DFT results

DD-r2SCANH predicts that TaK₃SeTe₃ (space group R3m) (uniaxially strained by +2.4% along [11̄00], zero transverse strain) has a calculated energy gap of 2.82 eV.
SevenNet-l3i5 (machine-learned potential) gives the magnesium lanthanum iridium germanide MgLaIr₂Ge₂ (space group P3̄m1) an elastic tensor component C44 of 42.38 GPa, a VRH Poisson's ratio of 0.329, a vL (polycrystal) of 3.912 km/s, a S-wave velocity of the polycrystalline material of 1.976 km/s and a Debye characteristic temperature from elastic data of 248.6 K.
HSE06+BSE gives ordered Ga₀.₅Al₀.₅P (space group R3m) (at 4.5 gigapascals) a refractive index n at 589 nm with electron-hole interaction of 3.305.
DFT (PBEsol) gives the indium gallium aluminum phosphide InGa₅AlP₇ (space group R3m) a formation energy of -0.39 eV atom⁻¹.
DFT (r2SCAN) predicts that In₃AgSb₂Te₂ (space group P4̄m2) ((001)-plane biaxial strain: +1%) has a lowest zone-centre optic mode frequency (negative when imaginary) of 29.28 cm^-1.
DFT (LDA) gives PbGeSi4 (space group P3m1) an average volume per atom of 23.0 Å^3/atom.
PET-OMat-S (machine-learned potential) predicts that tulameenite (CuPt₂Fe) has an average volume per atom of 13.9 Å^3/atom.
DFT (LDA) predicts that InAl4P3As2 (space group I-4m2) has a S-wave velocity of the polycrystalline material of 3.451 km/s and a Debye characteristic temperature from elastic data of 409.4 K.
AM05 gives the Nb-V-W compound NbVW (space group P3̄m1) a calculated energy gap of 0.00 eV.
DFT (LDA) predicts that ordered Mg₀.₂Cd₀.₄Zn₀.₄Te (space group R3m) has an average volume per atom of 30.9 Å^3/atom.
r2SCAN+D3(BJ) predicts that CH₃Cl (space group Cmc2₁) (at 1.5 gigapascals) (remark: without LO-TO splitting) has a highest phonon wavenumber at q = 0 (without LO–TO splitting) of 3201 cm^-1.
DFT (PBEsol) gives Hf3ZrN2 (space group Amm2) a formation energy of -1.35 eV atom⁻¹.